Calculated properties

r2SCAN+rVV10//rev-vdW-DF2 gives the decomposition of adsorbed CCN to adsorbed CN and adsorbed atomic carbon over the Si-terminated (011) surface of MnP-structured RhSi (lattice constants b < a < c) (remark: not checked against measurements) a reaction energy (each species adsorbed separately) of 0.61 eV.

PBE0-D3(BJ) on r2SCAN+rVV10 geometries gives the reaction B-N + NH3 → B-NH2 + H-N of one molecule with one B-N bond in amorphous sp²-BN (bond selected as typical, B–N distance 1.47 Å, first shell of 3 N for the attacked B and 3 B for the leaving N, B–N–B angles involving the bond 110°, 122°) (remark: the same calculation in r2SCAN+rVV10 missed its lab check on reaction energies; the glass is a bond-switching model; other bonds change too; the attacked bond doesn't fully break) a reaction energy (from the free gas and the empty glass, negative if favourable) of 0.53 eV.

optB88-vdW//r2SCAN+rVV10 gives the reaction C3H9Si* + H2 → C3H10Si + H* at a full inhibitor layer of (dimethylamino)trimethylsilane (bound by SiMe3(NMe2) + H* → SiC3H9* + C2H7N; 2.7 per nm²) on amorphous WO₃ slab with a surface OH density of 4.1 per nm², modeling the native oxide on tungsten (cell footprint 1.46 nm²) (remark: r2SCAN+rVV10 missed its lab check on layers' densities and losses; one patch of a glass that a learned potential made) a reaction energy (from the separated reactants to the adsorbed products) of 1.15 eV, a reaction energy (from the separated reactants to the separated products) of 1.70 eV and a desorption energy of the gaseous product of 0.55 eV.

optB88-vdW//rev-vdW-DF2 gives the reaction Rh(C2H4)(Cp)* → Rh(Cp)* + C2H4* on Rh(211) (remark: this method puts whole depositions too far uphill) a reaction energy (each species adsorbed separately) of -0.73 eV.

optB88-vdW//r2SCAN+rVV10 gives the reaction [C2H3O2]* + HfCp(NMe2)3 → NMe2* + [C2H3O2]Hf(C5H5)(NMe2)2 (HfCp(NMe2)3 = (cyclopentadienyl)tris(dimethylamido)hafnium) at a full inhibitor layer of acetic acid (bound by AcOH + OH* → C2H3O2* + H2O; 3.4 per nm²), less one molecule per cell, on amorphous SiO₂ surface bearing 4.1 OH groups per nm² (cell footprint 1.45 nm²) (remark: not checked against measurements; one patch of a glass that a learned potential made; the slab has a lower form) a reaction energy (from the separated reactants to the adsorbed products) of -1.20 eV.

rev-vdW-DF2 predicts that the surface reaction WO(N(CH₃)₂)(ads) → WO(ads) + N(CH₃)₂(ads) on W(110) (remark: this method puts whole depositions too far uphill) has a reaction energy (each species adsorbed separately) of 0.81 eV.

rev-vdW-DF2//r2SCAN+rVV10 predicts that the reaction C4H10O3P* + H2O → BuPO3H2 + OH* at a full inhibitor layer of butylphosphonic acid (bound by BuPO3H2 + OH* → PC4H10O3* + H2O; 3.4 per nm²) on amorphous TiO₂ surface bearing 4.1 OH groups per nm² (cell footprint 1.46 nm²) (remark: r2SCAN+rVV10 missed its lab check on layers' densities and losses; one patch of a glass that a learned potential made) has a reaction energy (from the separated reactants to the adsorbed products) of 1.15 eV, a reaction energy (from the separated reactants to the separated products) of 1.46 eV and a desorption energy of the gaseous product of 0.31 eV.

r2SCAN+rVV10 gives the reaction AsH3 → AsH2* + H* on clean Si(100)-p(2×2) with buckled dimers (cell footprint 1.18 nm²) (remark: not checked against measurements) a reaction energy (from the separated reactants to the adsorbed products) of -2.40 eV.

rev-vdW-DF2 gives the dissociation of adsorbed CH₂C into adsorbed CHC and H on Ru(101̄5) (remark: not checked against measurements) a reaction energy (each species adsorbed separately) of -0.49 eV.

RPBE//rev-vdW-DF2 gives the conversion of adsorbed Ti(NH₃)Br₂ to adsorbed Ti(HBr)(NH₂)Br on the N/Ti-terminated TiN(100) surface (remark: this method puts whole depositions too far uphill) a reaction energy (each species adsorbed separately) of 1.45 eV.

RPBE//rev-vdW-DF2 predicts that ligand loss from Al(N(CH₃)₂)2Cl* to give Al(N(CH₃)₂)Cl* and N(CH₃)₂* on aluminum-terminated γ-TiAl(110) (remark: this method puts whole depositions too far uphill) has a reaction energy (each species adsorbed separately) of 0.03 eV.

optB88-vdW//rev-vdW-DF2 gives the reaction chain-C6* → CCCCC* + C* on Co/Si-terminated CoSi(100) (chain-C6: a chain of bare carbon atoms) (remark: not checked against measurements; the surface itself rearranges) a reaction energy (each species adsorbed separately) of 1.12 eV.

r2SCAN+rVV10//rev-vdW-DF2 gives cyclo[C(CH₂CH₃)(O)CHCHCHCHCH]* → CH₃CH₂C(O)CHCHCHCHCH* on Mo(110) (remark: not checked against measurements) a reaction energy (each species adsorbed separately) of -0.56 eV.

RPBE//rev-vdW-DF2 predicts that H atom transfer from adsorbed CH₃C(CH₂)CH₃ to the Si-terminated TaSi₂(101̄2) surface, leaving CH₃C(CH)CH₃* (remark: not checked against measurements) has a reaction energy (each species adsorbed separately) of -0.18 eV.

RPBE//r2SCAN+rVV10 gives the reaction CH3* + H* → CH4(g) (recombinative desorption) at two neighbouring atoms of a step's edge (Si-CH3 and Si-H) on otherwise H-covered 4H-SiC(000-1) with bilayer steps (2.62 nm² cell) (remark: not checked against measurements; a state with two lone dangling bonds may have a lower, spin-polarized form; a structure isn't fully relaxed; its electronic state is in doubt) a reaction energy (to the separated products) of 2.10 eV, a reaction energy (to the adsorbed products, before desorption) of 2.16 eV and a desorption energy of the gaseous product of -0.06 eV.

RPBE//rev-vdW-DF2 gives Cl atom transfer from adsorbed SiHCl to the Si-terminated Mo₃Si(110) surface, leaving SiH* (remark: not checked against measurements) a reaction energy (each species adsorbed separately) of 0.23 eV.